First-principles data

Compound & System & Theory & Remark & Activation barrier (from the adsorbed state) [eV] & Transition-state energy (relative to the separated reactants) [eV] & Reverse barrier (from the adsorbed products) [eV] \\
\hline
amorphous SiO₂ with a surface OH concentration of 4.1 × 10¹⁴ cm⁻² & etch step (*O)2Si(OH)2 + H2O(g) + H2O(g) → (*O)Si(OH)3 + *OH + H2O(g) (H2O breaking the Si-O back bond, with a second H2O as the proton's relay; once the site has reacted with 1 H2O), surface Si with pre-reaction bonds to O of 1.61, 1.63, 1.63 and 1.63 Å, of which the 1.63 Å one breaks, lateral cell area 1.45 nm² & r2SCAN+rVV10 & this method missed its lab check on barriers; a barrierless path may exist; one patch of a glass that a learned potential made; one site of one small amorphous model; the surface is metastable, as it has a lower form & 1.38 & -0.07 & 0.85 \\